Q: What does PBEsol (partly with r2SCAN force constants) + T-matrix and Boltzmann transport give for oxygen at an interstitial site in zinc-blende Ge₀.₅Si₀.₅ in F4̄3m, no. 216 (ordered model, neutral, 1e20 defects/cm³) (remark: the same calculation in r2SCAN missed its lab check; from a small supercell, whose images affect the defect strongly; the real, disordered material conducts heat much less well; rough, as an atom is too loosely held to be harmonic)?
A: The κ_lat at 300 K with boundary scattering (L = 20 nm) is 7.93 W m⁻¹ K⁻¹, the κ_lat at 300 K with boundary scattering (L = 100 nm) is 17.3 W m⁻¹ K⁻¹ and the κ_lat at 300 K with boundary scattering (L = 1000 nm) is 34.5 W m⁻¹ K⁻¹.

Q: What does HSE06 on r2SCAN geometries give for an O atom (bonded to 2 In and 1 Ga; 3.27 Å from the defect) at interstitial H (charge +1; as a hydroxyl; nearest metals Zn at 2.6 Å, Zn at 2.6 Å, Zn at 2.7 Å, In at 2.9 Å and Ga at 3.1 Å) in non-crystalline InGaZnO₄ formed by cooling at 270 kelvin per picosecond (remark: such values missed their lab check; a learned potential made the glass)?
A: The NQCC C_Q for ¹⁷O is 4.34 MHz.

Task: estimate the PBEsol ΔSCF on r2SCAN+rVV10 geometries result for a C atom (bonded to 3 H and Si; one of 12 alike) of gaseous bis(bis(trimethylsilyl)amido)tin (Sn(hmds)2) (isolated molecule).
Answer: C 1s BE (vs. E_vac, one-point calibration to experiment) 289.40 eV and ΔBE(C 1s) vs. gas-phase CH₄ (reference C bonded to 4 H) -1.44 eV

Task: estimate the binary-encounter-Bethe (BEB) theory on Hartree-Fock orbitals with an ωB97M-V threshold result for gaseous In(EtCp)Me2 (name: (ethylcyclopentadienyl)dimethylindium) (remark: not checked against measurements).
Answer: total electron impact ionisation cross-section at 8 eV 0.0684 Å², total electron impact ionisation cross-section at 10 eV 1.01 Å², total electron impact ionisation cross-section at 12 eV 2.20 Å², total electron impact ionisation cross-section at 15 eV 4.48 Å², total electron impact ionisation cross-section at 20 eV 10.1 Å² and total electron impact ionisation cross-section at 30 eV 18.1 Å²

Task: estimate the B2GP-PLYP-D3(BJ)//ωB97X-D3(BJ) result for gaseous CF3CH2CHF2 (name: 1,1,1,3,3-pentafluoropropane) (remark: not checked against measurements; the ion is at best metastable).
Answer: AEA (anion rearranges) -0.38 eV and vertical detachment energy (VDE) of the structurally rearranged anion 2.01 eV

Q: What does ωB97M-V/SMD//B3LYP-D4 give for the splitting of the B(OH)F-OSi(OH)₃ cluster (borosilicate glass model) at its B-O linkage by HF with H₃O⁺ participation in aqueous medium (3 further explicit waters, etchant at 1 mol/L, its parts already together, associative path) (remark: this method missed its lab check; the change with temperature is unreliable; rough, as its top isn't a saddle)?
A: The Gibbs free energy barrier at 80 °C (largest rise from the reactants or any preceding minimum, including off-path minima) is 45.4 kJ/mol and the log10 of the reaction rate per bond in 1/s from the Eyring equation at 80 °C with the preassociated etchant complex at 1 M is 6.2.

Task: estimate the ωB97X-D3(BJ) result for gaseous ZrF4(NHMe2)⁻ (doublet, anion of: (dimethylamine)tetrafluorozirconium) (remark: the ion is at best metastable).
Answer: distance from the Zr centre to the nearest ligand F atom 1.989 Å, longest center-to-ligand Zr–F distance 2.050 Å, r(Zr-N) 2.479 Å, smallest ∠(F–Zr–F) 94 °, largest ∠F–Zr–F 160 ° and smallest F–Zr–N valence angle 71 °

Task: estimate the PBEsol ΔSCF on HSE06 geometries result for a Si atom (bonded to 2 Si at 2.33 to 2.35 Å and 2 Ge at 2.36 to 2.37 Å; 2.7 Å into the Si0.75Ge0.25 from the interface) in a stack of SiO2 on Si0.75Ge0.25(110) strained to Si (remark: atoms' shifts narrowly missed their lab check; one small model of the interface; the frozen core made Si's shifts 12% too large in test molecules).
Answer: silicon 2p binding energy minus its average over the interior of the Si₀.₇₅Ge₀.₂₅ -0.06 eV, initial-state (IS) term of the Si 2p core-level shift (CLS) with the mean line inside the Si₀.₇₅Ge₀.₂₅ set to zero -0.10 eV and screening contribution to the Si 2p binding energy shift relative to the average in the Si₀.₇₅Ge₀.₂₅ interior 0.04 eV